compound; symmetry; case; functional; remark; calculated band gap [eV]; expt.
PtGaSe; Pca21, orthorhombic; -; HSE06; -; 0.00; -
quartz-type GeO2; -; -; HSE06; -; 5.49; band gap 6.6 eV (hexagonal, quartz type)
Ni2HfGe; Fm-3m, cubic; -; r2SCAN; -; 0.00; -
VMoO2; Pc, monoclinic; -; r2SCAN+U+rVV10; -; 0.15; -
CuHgInTe3; C2221, orthorhombic; -; HSE06; -; 0.65; -
LiY5Mo2O12; Cm, monoclinic; -; r2SCAN+U; -; 1.49; -
CaAg7(P2O7)4; C2, monoclinic; -; HSE06; -; 1.86; -
CdClF; R-3m, rhombohedral; -; HSE06; -; 4.57; -
ZrNbTe4; C2/m, monoclinic; -; vdW-DF3-opt2; -; 0.00; -
Sr2Bi2S5; Pnma, orthorhombic; -; r2SCAN+rVV10; -; 1.49; -
Tm2AlTe; Cmcm, orthorhombic; -; HSE06; 4f levels left out; 0.00; -
Ra3LaO4; C2/m, monoclinic; -; PBEsol; -; 0.00; -
Zn8Ga16Ge7N32Te; I-42m; no spin; r2SCANh; -; 1.12; -
ordered Hg0.25Cd0.75Te; P-43m, cubic; -; r2SCANh; -; 1.17; Hg0.25Cd0.75Te (alloy, F-43m): optical gap 1.03 eV (film, electrodeposited, annealed at 300 C, optical absorption)
α-P4S4; C2/c, monoclinic; -; DD-RSH-CAM; -; 3.45; -
Al2Ge2O7; P-31m; -; r2SCAN; -; 4.56; -